When a Zn atom (neighbours O at 1.98, 2.02, 2.04, 2.06 and 2.25 Å; nearest metal Ga at 2.95 Å) in InGaZnO4 quenched into the amorphous state at 3 K ps⁻¹ (defect-free, quenched sample 7) is calculated with r2SCAN ΔSCF (remark: not checked against measurements; a learned potential made the glass), the core-level Zn 2p binding-energy shift (relative to its element's mean in the defect-free film) is -0.01 eV.
When a Zn atom (neighbours O at 1.90, 2.09, 2.11 and 2.43 Å; H at 1.67 Å; nearest metal In at 2.94 Å; 1.67 Å from the defect) at an O vacancy holding one H (charge -1; as H on metal; the missing O was bonded to 1 In and 2 Ga; nearest metals Ga at 1.5 Å, Ga at 1.7 Å, In at 2.7 Å, Zn at 3.1 Å and In at 3.5 Å) in amorphous In-Ga-Zn oxide (In:Ga:Zn = 1:3:2) is calculated with LAK ΔSCF on r2SCAN geometries (remark: not checked against measurements; a learned potential made the glass; metals trap two of the electrons, and in HSE06 such forms are almost never as stable as charge +1; without the cell's charged background, about 0.2 eV higher per unit of positive charge), the core-level Zn 2p binding-energy shift (relative to its element's mean in the defect-free film) is 0.06 eV.
When a Zn atom (with a share of the trapped electrons; neighbours O at 1.94 and 2.01 Å; nearest metal Zn at 2.50 Å; 3.21 Å from the defect) at an O vacancy holding one H (charge -1; as H on metal; the missing O was bonded to 1 Ga and 2 Zn; nearest metals Ga at 1.8 Å, Zn at 2.0 Å, Zn at 2.6 Å, Zn at 3.2 Å and Zn at 3.7 Å) in amorphous InGaZnO_x (In/Ga/Zn molar ratio 1/1/2) is calculated with r2SCAN ΔSCF (remark: not checked against measurements; a learned potential made the glass; it may ionize in a larger cell; metals trap two of the electrons, and in HSE06 such forms are almost never as stable as charge +1; includes a lasting rearrangement of the glass; without the cell's charged background, about 0.2 eV higher per unit of positive charge), the core-level Zn 2p binding-energy shift (relative to its element's mean in the defect-free film) is -0.04 eV.
We ran LAK ΔSCF on r2SCAN geometries on the metal atom (of those within 4 Å) whose 1s level changes most at an O vacancy (charge +2) in amorphous indium zinc oxide with an atomic In:Zn ratio of 1:1 (remark: not checked against measurements; a learned potential made the glass; without the cell's charged background, about 0.2 eV higher per unit of positive charge; some sites include a lasting rearrangement of the glass) and found that its core-level Zn 2p binding-energy shift (relative to its element's mean in the defect-free film, mean over 9 sites where that is Zn) is 0.47 eV, its core-level Zn 2p binding-energy shift (relative to its element's mean in the defect-free film, lowest of 9 sites where that is Zn) is -0.06 eV, its core-level Zn 2p binding-energy shift (relative to its element's mean in the defect-free film, highest of 9 sites where that is Zn) is 0.91 eV, its core-level Zn 2p binding-energy shift (relative to its element's mean in the defect-free film, mean over the 3 sites where it's bonded to 3 O) is 0.73 eV and its core-level Zn 2p binding-energy shift (relative to its element's mean in the defect-free film, mean over the 6 sites where it's bonded to 4 O) is 0.34 eV.